We ran r2SCAN with HSE06 band edges on a substitutional Cl impurity at the O site (Cl_O) in δ′-strontium metasilicate (4e site, x = 0.4, y = 0.63, z = 0.55, in the growth limit that most favours the defect) and found that its formation energy E_f of the defect with charge +1 for a Fermi level at the top of the valence band is -1.46 eV and its formation energy E_f of the defect with charge -1 for a Fermi level at the top of the valence band is 9.13 eV.